Computed values

* Hf2N4Zr (#63), mobile holes (h⁺): HSE06+SOC Seebeck coefficient S at T = 900 K and doping concentration 1e+18 cm⁻³ 63 μV K⁻¹, Seebeck coefficient S at T = 900 K and doping concentration 1e+19 cm⁻³ 444 μV K⁻¹, Seebeck coefficient S at T = 900 K and doping concentration 1e+20 cm⁻³ 286 μV K⁻¹, Seebeck coefficient S at T = 900 K and doping concentration 1e+21 cm⁻³ 117 μV K⁻¹
* AgGaSeTe (#9), mobile holes (h⁺): HSE06+SOC Seebeck coefficient S at T = 900 K and doping concentration 1e+18 cm⁻³ 621 μV K⁻¹, Seebeck coefficient S at T = 900 K and doping concentration 1e+19 cm⁻³ 426 μV K⁻¹, Seebeck coefficient S at T = 900 K and doping concentration 1e+20 cm⁻³ 247 μV K⁻¹, Seebeck coefficient S at T = 900 K and doping concentration 1e+21 cm⁻³ 111 μV K⁻¹
* CsPt2Se3 (#166), mobile holes (h⁺): HSE06+SOC Seebeck coefficient S at T = 900 K and doping concentration 1e+18 cm⁻³ 776 μV K⁻¹, Seebeck coefficient S at T = 900 K and doping concentration 1e+19 cm⁻³ 580 μV K⁻¹, Seebeck coefficient S at T = 900 K and doping concentration 1e+20 cm⁻³ 382 μV K⁻¹, Seebeck coefficient S at T = 900 K and doping concentration 1e+21 cm⁻³ 193 μV K⁻¹
* Ga2GeO5 (#58), mobile holes (h⁺): HSE06+SOC (remark: The holes are so heavy that they may hop rather than move in bands, which the calculation assumes) Seebeck coefficient S at T = 900 K and doping concentration 1e+18 cm⁻³ 842 μV K⁻¹, Seebeck coefficient S at T = 900 K and doping concentration 1e+19 cm⁻³ 644 μV K⁻¹, Seebeck coefficient S at T = 900 K and doping concentration 1e+20 cm⁻³ 446 μV K⁻¹, Seebeck coefficient S at T = 900 K and doping concentration 1e+21 cm⁻³ 248 μV K⁻¹
* AgF (#194), mobile holes (h⁺): HSE06+SOC Seebeck coefficient S at T = 900 K and doping concentration 1e+18 cm⁻³ 857 μV K⁻¹, Seebeck coefficient S at T = 900 K and doping concentration 1e+19 cm⁻³ 675 μV K⁻¹, Seebeck coefficient S at T = 900 K and doping concentration 1e+20 cm⁻³ 477 μV K⁻¹, Seebeck coefficient S at T = 900 K and doping concentration 1e+21 cm⁻³ 280 μV K⁻¹
* Hg4Pt (#229), mobile holes (h⁺): HSE06+SOC Seebeck coefficient S at T = 900 K and doping concentration 1e+18 cm⁻³ 41 μV K⁻¹, Seebeck coefficient S at T = 900 K and doping concentration 1e+19 cm⁻³ 41 μV K⁻¹, Seebeck coefficient S at T = 900 K and doping concentration 1e+20 cm⁻³ 41 μV K⁻¹, Seebeck coefficient S at T = 900 K and doping concentration 1e+21 cm⁻³ 37 μV K⁻¹
* Sr2P2TeO9 (P-1), electrons: HSE06+SOC Seebeck coefficient S at T = 900 K and doping concentration 1e+18 cm⁻³ -696 μV K⁻¹, Seebeck coefficient S at T = 900 K and doping concentration 1e+19 cm⁻³ -497 μV K⁻¹, Seebeck coefficient S at T = 900 K and doping concentration 1e+20 cm⁻³ -298 μV K⁻¹, Seebeck coefficient S at T = 900 K and doping concentration 1e+21 cm⁻³ -99 μV K⁻¹
* BaIrP (P213), electrons: r²SCAN+SOC (remark: The undoped crystal's own electrons and holes change the coefficient by 10 μV/K or more up to 10²¹ per cm³ at 300 K, up to 10²¹ at 600 K and up to 10²¹ at 900 K, and the second set's often at heavier doping and lower temperature too. Those values, of which some even have their sign reversed, hang on the overlap, and on giving electrons and holes the same relaxation time. r2SCAN can close a real gap. HSE06 gives these bands no gap) Seebeck coefficient S at T = 900 K and doping concentration 1e+18 cm⁻³ 3 μV K⁻¹, Seebeck coefficient S at T = 900 K and doping concentration 1e+19 cm⁻³ 3 μV K⁻¹, Seebeck coefficient S at T = 900 K and doping concentration 1e+20 cm⁻³ 2 μV K⁻¹, Seebeck coefficient S at T = 900 K and doping concentration 1e+21 cm⁻³ -3 μV K⁻¹
* Al2GeO (#122), mobile holes (h⁺): r²SCAN+SOC (remark: The undoped crystal's own electrons and holes change the coefficient by 10 μV/K or more up to 10²⁰ per cm³ at 300 K, up to 10²¹ at 600 K and up to 10²¹ at 900 K, and the second set's often at heavier doping and lower temperature too. Those values hang on the overlap, and on giving electrons and holes the same relaxation time. r2SCAN can close a real gap. HSE06 gives these bands no gap) Seebeck coefficient S at T = 900 K and doping concentration 1e+18 cm⁻³ 18 μV K⁻¹, Seebeck coefficient S at T = 900 K and doping concentration 1e+19 cm⁻³ 19 μV K⁻¹, Seebeck coefficient S at T = 900 K and doping concentration 1e+20 cm⁻³ 26 μV K⁻¹, Seebeck coefficient S at T = 900 K and doping concentration 1e+21 cm⁻³ 55 μV K⁻¹
* BaPbSi2O6 (Cmcm), holes: r²SCAN+SOC Seebeck coefficient S at T = 900 K and doping concentration 1e+18 cm⁻³ 828 μV K⁻¹, Seebeck coefficient S at T = 900 K and doping concentration 1e+19 cm⁻³ 630 μV K⁻¹, Seebeck coefficient S at T = 900 K and doping concentration 1e+20 cm⁻³ 431 μV K⁻¹, Seebeck coefficient S at T = 900 K and doping concentration 1e+21 cm⁻³ 233 μV K⁻¹
* ZnC2O4 (P21/c), electrons: r²SCAN+SOC Seebeck coefficient S at T = 900 K and doping concentration 1e+18 cm⁻³ -844 μV K⁻¹, Seebeck coefficient S at T = 900 K and doping concentration 1e+19 cm⁻³ -646 μV K⁻¹, Seebeck coefficient S at T = 900 K and doping concentration 1e+20 cm⁻³ -448 μV K⁻¹, Seebeck coefficient S at T = 900 K and doping concentration 1e+21 cm⁻³ -249 μV K⁻¹
* CdGa4Sb4Se (#160), mobile holes (h⁺): HSE06+SOC Seebeck coefficient S at T = 900 K and doping concentration 1e+18 cm⁻³ 345 μV K⁻¹, Seebeck coefficient S at T = 900 K and doping concentration 1e+19 cm⁻³ 290 μV K⁻¹, Seebeck coefficient S at T = 900 K and doping concentration 1e+20 cm⁻³ 144 μV K⁻¹